r²SCAN+rVV10 gives the removal of one surface atom as SiF2(g) on Si(111), with one F on each top Si atom, after adsorbing 5.2 F per nm² (1.15 nm² cell) (remark: not checked against measurements; a rebuilt layer, which a real surface needn't reach; an upper bound) a removal energy at the easiest site found, with any ligands taken from the surface of 2.37 eV.
HISS predicts that an As vacancy with added NH near the interface of Al2O3 on As-terminated In0.5Ga0.5As(001) (1.1 Å into the In0.5Ga0.5As from interface 1, the upper As-terminated (001) face of In0.5Ga0.5As against Al2O3) (remark: one site in one model; includes a wider rearrangement of the stack; not checked against measurements) has an energy released on binding a free NH radical (positive if bound), charge 0 throughout of 4.49 eV and an energy released on binding a free NH radical (positive if bound), charge -1 throughout of 5.20 eV.
harmonic transition-state theory on rev-vdW-DF2 predicts that the elementary step *N2H4 → 2 *NH2 on Ir(111) in the presence of 7.8 preadsorbed CO species per nm² (1.03 nm² cell) (remark: this method missed its lab check on clean surfaces' barriers; the layer rearranges into a higher form than its reference, and a lower one may exist; any barrier to entering the layer is left out; the saddle is mainly another motion than the bond's breaking) has a log10 of the reactive uptake coefficient at 300 °C, excluding site blocking by the layer of 0.0.
ωB97M-V/SMD//B3LYP-D4 predicts that the Si-O bond scission of the OSG cluster model Si(CH3)2(OH)-OSiH3 by aqueous HO2⁻ (the HO2⁻ O-O bond preserved) (3 further explicit waters, etchant at 1 mol/L, associative path) (remark: this method missed its lab check) has a gas-phase electronic contribution to the activation free energy at 25 °C of 21.4 kJ/mol, an implicit-solvent correction to the activation free energy at 25 °C of 24.6 kJ/mol, a zero-point energy contribution to the Gibbs free energy of activation at 25 °C of 3.6 kJ/mol, a thermal enthalpy term ΔH‡_therm of the Gibbs energy of activation at 25 °C of -3.6 kJ/mol and a −TΔS‡ at 25 °C of 10.5 kJ/mol.
hybrid DFT (HSE06) predicts that Mn on Al's site in rhombohedral LaAlO3 (R-3c) (in its lowest form at each charge) (remark: rough, as the host's stress is far from linear; the supercell may bias an open shell's anisotropy; not checked against measurements) has a ΔE_form at ε_vol = -1.5% (hydrostatic), q = -1, E_F at VBM of 258 meV, a ΔE_form at ε_vol = +1.5% (hydrostatic), q = -1, E_F at VBM of -251 meV, a change in defect formation energy at +2% biaxial strain in the (001) plane for charge state -1, with the Fermi level at the VBM of -670 meV, a strain-induced shift in formation energy for the lowest-energy defect orientation, uniaxial stress along [100], -1% strain, q = -1, E_F = E_VBM of -27 meV and a strain-induced shift in formation energy for the lowest-energy defect orientation, uniaxial stress along [100], +1% strain, q = -1, E_F = E_VBM of -105 meV.
r²SCAN+rVV10 gives a shorted capacitor of polar (Pca21) Hf0.5Zr0.5O2 (111) between Rh(111) electrodes (6 cation planes thick, ordered alloy, fcc Rh strained to fit the film, abrupt single-domain model, polarization counted from cubic fluorite, with 1/2 O added and 1/2 H added for each outermost cation at its top interface, polarized toward the top interface, at the interface that the polarization points toward) (remark: not checked against measurements) an interplanar distance from the film's interfacial cation layer to the nearest electrode plane of 3.16 Å, an intralayer buckling of the electrode's 1st layer of 0.20 Å, a net Bader charge on the half of the electrode adjacent to the interface of 2.10 e/nm², a mean Bader charge q_Bader of the film's outermost H of 0.19 e, a mean Bader charge q_Bader of the film's outermost O of -1.22 e and a Δz_max of the film's H beyond its outermost cations of 2.34 Å.
r²SCAN+rVV10 gives Hf0.5Zr0.5O2 (polar orthorhombic Pca2₁) doped with Al on 6.25% of the cation sublattice and charge-balanced by vacancies on 1.56% of O sites (clamped to the polar phase's (001) plane at +1% biaxial strain, in its own lowest orientation, one quasi-random Hf15Zr15Al2O63 cell) (remark: not checked against measurements) a shortest cell edge in the pseudocubic setting of 4.997 Å, an intermediate pseudocubic lattice parameter of 5.069 Å and a long-axis lattice parameter of the pseudocubic cell of 5.293 Å.
ωB97M-V/SMD//B3LYP-D4 gives the oxidation of the Ge–Si bond in Ge(SiH3)3-SiH3 (a cluster model of SiGe) by aqueous H2O2 in the presence of HCl (3 further explicit waters, etchant at 1 mol/L, its parts already together, one-step oxidation) (remark: this method missed its lab check; ωB97M-V's barriers for Ge and SiGe are far above those from measured etch rates) an activation free energy at 25 °C (largest rise from the reactants or any earlier minimum) of 137.1 kJ/mol and a log10(k_Eyring/s⁻¹) per bond at 25 °C with 1 mol/L pre-associated etchant of -11.2.
r²SCAN+rVV10 predicts that one-OH-one-H-per-dimer Ge(100)-(2×1) with all OH on the same side of the row, after 0.8 nm⁻² of the OH is displaced by Cl (1.28 nm² cell) (remark: this method missed its lab check on level shifts) has a shift of the vacuum level from the unmodified surface, relative to the potential deep in the slab of 0.29 eV.
PBE0-D3(BJ)/SMD//B3LYP-D4 gives the reaction of ZrF3–OZr(OH)3 (model compound for ZrO2) with HF and the H3O⁺ ion that cleaves the Zr–O linkage in water (3 further explicit waters, etchant at 1 mol/L, its parts already together, a path on which the metal first binds the new group) (remark: this method missed its lab check; the change with temperature is unreliable; the metal has fewer neighbors than in many solids, so may react far more easily than its film; the metal may hold too few waters; ωB97M-V's barriers on metals are below measured ones; forms with a further bridge, which can be much lower, were left out) a log10(k_Eyring/s⁻¹) per bond at 80 °C with 1 mol/L pre-associated etchant of 6.4.
rev-vdW-DF2 gives NH3 on acac-precovered Mo(321) (1.8 acac/nm²) (1.67 nm² cell, acac: acetylacetonate) (remark: this method missed its lab check on clean surfaces; the layer has a lower arrangement that the search missed) a chemisorption or physisorption energy (negative if bound) of -1.16 eV.
ωB97M-V//ωB97X-D3(BJ) gives the exchange reaction SiH(CH3)2(N(CH3)2) (g) + AlH3 (g) → SiH2(CH3)(N(CH3)2) (g) + AlH2(CH3) (g) (remark: not checked against measurements) an activation enthalpy at 298 K relative to the separated reactants on the singlet surface of 54.6 kJ/mol.
r²SCAN + transition-state theory gives amorphous indium gallium magnesium oxide (In:Ga:Mg = 1:1:1 in atomic ratio) with interstitial hydrogen (154-atom sample no. 4) (remark: a learned potential made the glass; not checked against measurements) a D(H⁺)/D(D⁺) at 100 °C of 1.4, a D(H⁺)/D(D⁺) at 200 °C of 1.4, a D(H⁺)/D(D⁺) at 300 °C of 1.4 and a D(H⁺)/D(D⁺) at 400 °C of 1.4.
B2GP-PLYP-D3(BJ)//ωB97X-D3(BJ) predicts that the H⁻ + SbH(NiPr2)⁺ ion-pair channel of gas-phase SbH2(NiPr2) under electron impact (remark: not checked against measurements) has a thermochemical threshold E_th(0 K) of 8.33 eV.
r²SCAN+rVV10 gives the band of the rock of CH3 bonded to Sn (the lower in wavenumber of 2 such; 3 modes per cell) at the reacting site before the step O-SnMe3* + H2O → O-SnMe2(OH)* + CH4 (earlier: SnMe4 binds at O-H and loses Me as CH4) on amorphous InGaZnO4 with 6.9 OH per nm² (1.2 nm² cell) (remark: such values missed their lab check in r2SCAN+rVV10; one small patch, and a learned potential made the glass) an intensity-weighted centroid of the harmonic frequencies of 724 cm⁻¹ and an ω_harm (D in place of H) of 550 cm⁻¹.
DFT (r2SCAN) gives Li interstitial at the C-core 30° basal Shockley partial dislocation in SiC (P63mc, #186) (4H polytype, Burgers vector 1/3⟨1-100⟩, line along ⟨11-20⟩, glide plane (0001), core structure: glide set, with its core atoms paired along the line, one defect per 12.3 Å of line) (remark: not checked against measurements) a charge transition level ε(+1/0) at the dislocation core, relative to the bulk VBM of 1.05 eV and a charge transition level ε(0/-1) at the dislocation core, relative to the bulk VBM of 1.32 eV.
DFT (r2SCAN) predicts that polar orthorhombic (Pca21) ZrO2 with Sc on 6.25% of the cation sites and Mo on 3.12% of the cation sites (stress-free, one quasi-random Zr29Sc2MoO64 cell, uniform polarization reversal through the tetragonal structure) (remark: the same calculation in r2SCAN+rVV10 missed its lab check; real films switch at far lower fields) has an E_c,int from the path's maximum slope, forward direction of 8.1 MV/cm and a theoretical intrinsic coercivity from the steepest slope of the polarization-reversal path, backward of 8.2 MV/cm.
hybrid DFT (HSE06) gives Y on Al's site next to a vacancy of N in wurtzite AlN (P63mc) (charge +2, spin 1/2, about Cs symmetry, nucleus: N with 4 Al at 1.85 to 1.94 Å, 1.85 Å from the atom with the most spin, mean of 2 alike) a ¹⁴N principal hyperfine coupling constant (smallest in magnitude) of 4.45 MHz, a ¹⁴N HFC principal value A_ii (second largest in magnitude) of 4.49 MHz, a ¹⁴N HFC tensor principal value of greatest magnitude of 7.19 MHz and a core contribution to A_iso(¹⁴N) of -0.71 MHz.
r²SCAN+rVV10 predicts that Sr/Ge co-doped rocksalt GaN with 4.17% Sr and 4.17% Ge on the cation sites (stress-free, one quasi-random Ga44Sr2Ge2N48 cell) (remark: the same calculation in HSE06 missed its lab check) has a calculated bandgap (counting any defect levels) of 0.73 eV.
rev-vdW-DF2 with HSE06 band edges predicts that a Zn interstitial (Zn_i) in zinc-blende CdTe (with the pure elements as reservoirs) (remark: a lower state may be missing; not checked against measurements) has an E_form (E_F at midgap) of 1.01 eV and a defect charge state q (E_F at midgap) of 2 e.
r²SCAN-D4/SMD//B3LYP-D4 gives the aqueous Si(OSiH3)(OH)2-OH + H2PO4⁻ reaction (Si–O cleavage, SiO2 cluster model) (3 further explicit waters, etchant at 1 mol/L, associative path) (remark: this method missed its lab check) a Gibbs free energy of the product complex relative to the separated reactants at 25 °C of -6.4 kJ/mol.
r²SCAN on r²SCAN+rVV10 geometries gives a surface O atom (bonded to H and Ga, and to Al of the adsorbate; 0.1 Å below the adsorbate-free surface's top heavy atom; one of 2 alike) beside the adsorbed product of the step O-H* + AlCl3 → O-AlCl2* + HCl on hydroxyl-terminated beta-Ga2O3 (010) surface carrying 5.8 OH/nm² at terminal sites and 5.8 OH/nm² at bridging sites (coverage 0.73 per nm²) (remark: the product may have lower forms) a net Bader charge of the oxygen atom in the ground state of -1.39 e, an atoms-in-molecules (AIM) charge on O with the core vacancy present and its charge counted of -0.86 e and a spread of the O 1s initial-state shifts across like atoms (highest minus lowest) of 0.10 eV.
PBEsol on r²SCAN geometries predicts that a substitutional Y impurity at the Ta site (Y_Ta) in TaN (P-6m2, #187) (remark: not checked against measurements) has a defect formation energy of dissolved Y, chemical potentials fixed by bulk Y and bulk Ta of 1.55 eV.
harmonic transition-state theory on RPBE//rev-vdW-DF2 predicts that the surface reaction SiClF2_ads → SiF2_ads + Cl_ads on Ti5Si3(0001), Si/Ti termination (remark: the program warned about an electronic state) has a log10 of the rate constant of the forward reaction in s⁻¹ at 200 °C of 4.0, a log10 of the rate constant of the forward reaction in s⁻¹ at 300 °C of 5.5, a log10 of the rate constant of the forward reaction in s⁻¹ at 400 °C of 6.5 and a log10 of the reverse rate constant in s⁻¹ at 300 °C, per site at unit coverages of -2.3.